DFT results

formula & symmetry & theory & result \\
\hline
CaRh$_{2}$Sn & P4/mmm, no. 123 & r²SCAN & volume-normalized absorption cross section of a small nanosphere in water (400–700 nm) 20 μm²/μm³; volume-normalized absorption cross section of a small nanosphere in water (700–1350 nm) 4.9 μm²/μm³ \\
GaAlCrF$_{6}$ & C2, no. 5 & r²SCAN+U & average electron effective mass 16.00 m0 \\